Computed values

crystal	space group	case	functional	remark	result
α-Ga₂O₃	-	phosphorus substituting for oxygen, -1 charge state, excluding phonon scattering by free carriers, isotropic average	PBEsol (partly with r2SCAN force constants) + T-matrix and Boltzmann transport	the same calculation in r2SCAN missed its lab check on dopants that give free carriers; the defect's scattering is probably a little low	defect concentration giving ΔκL/κL,0 = −10% at room temperature 3.7e+19 cm^-3; defect concentration giving ΔκL/κL,0 = −50% at room temperature 6.6e+20 cm^-3
GeSi₃	P-4m2	tungsten in an interstitial position, ordered phase of the alloy	HSE06	a lower state may be missing; spin-orbit coupling matters here, and is left out; less sure for a partly filled d or f shell; this method missed its lab check	ε(0/+) − Ev 0.34 eV; Ec − ε(0/+) 0.58 eV
SiO₂(101) surface in the α-cristobalite phase with a silanol number of 4.9 OH/nm² (single silanols)	-	etch step (*O)3SiH + HF(g) + H2O(g) → (*O)2SiHF + *OH + H2O(g) (HF breaking the Si-O back bond, with H2O as the proton's relay), in-plane cell area of 1.63 nm²	transition-state theory on r2SCAN+rVV10	this method missed its lab check on barriers; the products lie above the transition state	log10 of the rate constant in s⁻¹ for reaction from the adsorbed state at 25 °C -6.5; log10 of the rate constant in s⁻¹ for reaction from the adsorbed state at 250 °C 1.2; log10 of the rate constant in s⁻¹ for reaction from the adsorbed state at 600 °C 5.3
pair of Ru(0001) electrodes separated by amorphous HfO₂	-	O atom (bonded to 3 Hf at 2.01 to 2.14 Å; 5.0 Å into the amorphous HfO2 from the electrode's outer plane) in a stack	PBEsol ΔSCF on r2SCAN geometries	atoms' shifts narrowly missed their lab check; one small model of the interface; the stack has a lower, rebuilt form; the oxide's binding energies are probably too high	O 1s core-level binding energy referenced to EF and calibrated against one experimental peak 530.49 eV
Ir(111), with a quarter layer of O in fcc hollows (2×2)	-	C atom (bonded to 3 H and C; one of 2 alike) of intact adsorbed acetone, coverage 0.98 per nm²	RPBE ΔSCF on r2SCAN+rVV10 geometries	-	C 1s core-level binding energy relative to EF (calibrated against one experimental peak) 284.75 eV
third transition state in the aqueous cleavage of the Si-Si bond of Si(SiH3)(OH)F-SiH3 (a cluster model of silicon) by HF	-	3 further explicit waters, etchant at 1 mol/L, associative path; at this point: H transfer	ωB97M-V/SMD//B3LYP-D4	-	q_IAO(central Si) 1.62 e; leaving Si atom charge (IAO) -0.12 e
aqueous etch step in which H2O cleaves the Si-Si bond of SiH₂(OH)-Si(SiH₃)₂GeH₃ (cluster model of SiGe)	-	pure water, 3 explicit water molecules added, direct reaction, no adduct formed	LC-ωPBE-D3(BJ)/SMD//B3LYP-D4	this method missed its lab check	ΔG of the reactant complex vs. separated reactants (25 °C) 15.0 kJ mol⁻¹; ΔG(TS1) vs. separated reactants (Si-O forms, Si-Si breaks, H transfer, 25 °C) 88.9 kJ mol⁻¹; Gibbs free energy change from the separated reactants to the bond-cleaved intermediate bearing a new group on the central atom at 25 °C 69.2 kJ mol⁻¹; ΔG of TS2 vs. separated reactants (H transfer, 25 °C) 65.2 kJ mol⁻¹; G_rel of the product complex (25 °C, reference: infinitely separated reactants) -64.9 kJ mol⁻¹
cubic diamond (C)	-	hydrogen–nitrogen complex (Hᵢ–N_C), charge +1, spin 1/2, about C3v symmetry, nucleus: C with 4 C at 1.51 to 1.55 Å, 4.3 Å from the atom with the most spin, mean of 3 alike	r2SCAN on HSE06 geometries	in a test radical the isotropic part was over 25% off the all-electron value	isotropic ¹³C hyperfine coupling constant 5.59 MHz; axial component b of the carbon-13 hyperfine tensor (A∥ = a + 2b) 0.81 MHz